Calculated properties

Ca₄ClPS₂ [I4/mmm] was studied in DFT (r2SCAN), where its lattice constant a equals 5.733 Å, its lattice parameter c equals 11.66 Å, its ρ equals 2.522 g/cm3, its mean nearest-neighbour distance equals 2.826 Å and its mean separation ⟨d⟩ between calcium and its 6 closest neighbors equals 2.884 Å.